First-principles data

Task: estimate the MS2 result for RhSn2 (Fm-3m).
Answer: heat of formation -0.51 eV atom⁻¹

Task: estimate the PET-OMAD-S (machine-learned potential) result for NiAs-type IrSn.
Answer: bulk modulus 165 GPa

Q: What does HSE06 hybrid DFT give for Ti2TaV3C4 (C2, monoclinic)?
A: The atomic volume is 11.3 Å³/atom.

Q: What does r2SCAN meta-GGA give for Au2ZrAl (P4/mmm, tetragonal)?
A: The orientationally averaged unscreened plasma frequency is 6.508 eV, the basal-plane Drude plasma energy ħω_p is 7.216 eV, the intraband plasma energy for polarisation parallel to the c axis is 4.787 eV, the direction-averaged ρλ is 8.740 10⁻¹⁶ Ω m², the basal-plane ρλ is 7.048 10⁻¹⁶ Ω m² and the out-of-plane (c-axis) ρλ product is 16.81 10⁻¹⁶ Ω m².

Task: estimate the TASK result for LiMgSeCl (R3m, rhombohedral).
Answer: effective mass of electrons 0.35 m_0

Task: estimate the DFT (PBEsol) result for Mg2La4TlGaN2 (I4/mmm, tetragonal).
Answer: atomic volume 22.6 Å³/atom

Q: What does MACE-MPA-0 (machine-learned potential) give for Nb3V3C5N (P4/mmm, tetragonal)?
A: The modulus of rigidity (Hill average) is 157.0 GPa, the E_Hill is 398.3 GPa, the elastic tensor component C11 is 499.4 GPa, the elastic tensor component C12 is 256.9 GPa, the elastic tensor component C13 is 126.9 GPa and the elastic tensor component C33 is 565.2 GPa.

Task: estimate the r2SCAN+rVV10 result for TiSTe (P63mc, hexagonal).
Answer: bulk modulus 33 GPa

Task: estimate the AM05 result for Cu4AgAl5 (P4/mmm, tetragonal).
Answer: atomic volume 13.7 Å³/atom

Task: estimate the DFT-LDA result for YScP2 (R-3m, rhombohedral).
Answer: calculated energy gap 0.00 eV

Q: What does DFT (PBEsol) give for Cr2IrAu5 (I4/mmm, tetragonal)?
A: The density of states N(E) averaged over approximately EF ± 0.2 eV is 0.657 states/eV per atom, the spin polarisation in the vicinity of the Fermi level is 71.05 % and the largest single-site spin moment (m_max) is 3.541 μB.

Q: What does r2SCAN meta-GGA give for Au4In7Sb (P-43m)?
A: The calculated energy gap is 0.00 eV.